Calculated properties

## cobalt aluminum silicide Co2AlSi2 in P-3m1, selenium interstitial defect
r2SCAN results
remark: with one Al atom pushed out of its site, with the framework broken
binding energy of one added Se atom: -3.40 eV

## Zr8C4O in P-4m2, selenium interstitial defect
r2SCAN results
binding energy of one added Se atom: 1.57 eV
volume that one added Se atom takes up: 15.0 Å³
change of the cell's net moment with one Se atom added: 0.00 μB

## manganese iron silicide MnFe4Si3 in Amm2, selenium interstitial defect
r2SCAN results
binding energy of one added Se atom: -2.57 eV
volume that one added Se atom takes up: 12.9 Å³
change of the cell's net moment with one Se atom added: -3.95 μB

## indium gallium nitride InGaN2 in Pmc21, selenium interstitial defect
r2SCAN results
binding energy of one added Se atom: -4.13 eV
volume that one added Se atom takes up: 24.7 Å³
change of the cell's net moment with one Se atom added: 0.00 μB

## Nb3C in Pmmn, interstitial Se
r2SCAN results
remark: with one C atom pushed out of its site, with the framework broken
binding energy of one added Se atom: -1.97 eV

## Y2Ru2O7 pyrochlore, selenium interstitial defect
r2SCAN results
binding energy of one added Se atom: -4.39 eV
volume that one added Se atom takes up: 14.8 Å³
change of the cell's net moment with one Se atom added: 2 μB

## Ti2InN MAX phase, selenium interstitial defect
r2SCAN results
remark: with one N atom pushed out of its site, with the framework broken
binding energy of one added Se atom: -3.91 eV

## Ti4Ni2P3 in Amm2, interstitial Se
r2SCAN results
binding energy of one added Se atom: -2.92 eV
volume that one added Se atom takes up: 24.2 Å³
change of the cell's net moment with one Se atom added: 0.00 μB

## nickel silicide Ni5Si3 in P63/mcm, selenium interstitial defect
r2SCAN results
binding energy of one added Se atom: -2.10 eV
volume that one added Se atom takes up: 19.5 Å³
change of the cell's net moment with one Se atom added: 0.00 μB

## hafnium molybdenum carbide Hf2MoC3 in P-3m1, selenium interstitial defect
r2SCAN results
remark: with one C atom pushed out of its site, with the framework broken
binding energy of one added Se atom: -3.42 eV

## niobium vanadium carbide Nb2V2C3 in C2/m, selenium interstitial defect
r2SCAN results
binding energy of one added Se atom: -3.04 eV
volume that one added Se atom takes up: 19.5 Å³
change of the cell's net moment with one Se atom added: 0.00 μB

## LaMgGeSi in I41/amd, selenium interstitial defect
r2SCAN results
binding energy of one added Se atom: 1.19 eV
volume that one added Se atom takes up: 24.2 Å³
change of the cell's net moment with one Se atom added: 0.00 μB

## HfTa2N in P4/nmm, interstitial Se
r2SCAN results
remark: with one N atom pushed out of its site, with the framework broken
binding energy of one added Se atom: -0.85 eV

## scandium oxide Sc2O3 in R-3c, selenium interstitial defect
r2SCAN results
remark: with the framework broken
binding energy of one added Se atom: -5.74 eV

## Zr4N in Cmce, interstitial Se
r2SCAN results
binding energy of one added Se atom: 1.53 eV
volume that one added Se atom takes up: 22.0 Å³
change of the cell's net moment with one Se atom added: 0.00 μB

## nickel boride Ni4B3 in Pnma, selenium interstitial defect
r2SCAN results
remark: with one B atom pushed out of its site, with the framework broken
binding energy of one added Se atom: -3.84 eV